rev-vdW-DF2 predicts that the band of the Ru-C stretch of CH bonded to two C and Ru (the lower in wavenumber of 2 such; one mode per cell) at the reacting site before the step O-H* + O-Ru(EtCp)* → (O)2Ru* + EtCpH (earlier: Ru(EtCp)(dmpd) binds at O-H and loses dmpd as Hdmpd; dmpd = 2,4-dimethylpentadienyl) on amorphous SiO2 surface model (OH coverage = 4.1 nm⁻²) (1.5 nm² cell) (remark: one small patch, and a learned potential made the glass) has an average interatomic distance in the bonds that stretch of 2.128 angstrom.